Calculated properties

r2SCAN+rVV10 gives the short-circuited HfN(111)/wz-ZnO(0001)/HfN(111) heterostructure with each electrode terminated by its N plane (8 cation planes thick, rock-salt HfN strained to fit the film, abrupt single-domain model, at the interface that the polarization points toward) (remark: not checked against measurements; an electrode reconstructed) an areal density of contacts from the film's Zn to the electrode's N of 11.1 per nm², a shortest length of contacts from the film's Zn to the electrode's N of 2.01 Å, a mean length of contacts from the film's Zn to the electrode's N of 2.01 Å, an areal density of contacts from the film's Zn to the electrode's Hf of 33.3 per nm², a shortest length of contacts from the film's Zn to the electrode's Hf of 3.47 Å and a mean length of contacts from the film's Zn to the electrode's Hf of 3.48 Å.